formula; space group; method; computed band-gap energy [eV]
caesium tetramolybdate; P1̄, no. 2; HSE06; 4.61